Simulation summary

DD-r2SCANH with spin-orbit coupling run on zinc sulfate in Pnma finished: theoretical band gap = 8.48 eV
r2SCAN run on Li2VO3 in R-3c finished: theoretical band gap = 0.00 eV